DFT results

Crystal, Symmetry, System, Method, Remark, Minimum optical phonon frequency ω_min at the Γ point (imaginary modes negative) [cm-1]
W₂Ta₃, "Fmmm, orthorhombic", at the lattice parameters of W₂Mo₃, DFT-PBEsol, -, 77.00
TiWAl₆, "P4/mmm, tetragonal", -, EAM (force field), doubtful: it relaxed to a cell whose proportions differ from the given one's by over 8%, 85.00
fluorite-type CoSi₂, -, -1.5% uniaxial deformation along [110], MACE-MPA-0 (machine-learned potential), -, 306.6
Pb₆Se₃TeS₂, "P2, monoclinic", -, PET-OMat-S (machine-learned potential), -, -40.36
Pb₃Si, "P4̄m2, tetragonal", -, SevenNet-0 (machine-learned potential), doubtful: it relaxed to a cell whose proportions differ from the given one's by over 8%, 25.41
Ga2PAs, Pm, -, DFT-r2SCAN, -, 63.34
ordered Si₀.₅Ge₀.₅, "P3m1, trigonal", -, GFN1-xTB (tight binding), -, 55.69
ordered Cd₀.₅Zn₀.₅Se₀.₅Te₀.₅, "P3m1, trigonal", +1% biaxial strain parallel to (0001), DFT-PBEsol, -, 34.30